First-principles data

formula, symmetry, theory, remark, formation energy [eV/atom]
AuP (gold phosphide), Imma, PBEsol+D3(BJ), doubtful: it includes the strain energy of another functional's geometry, 0.01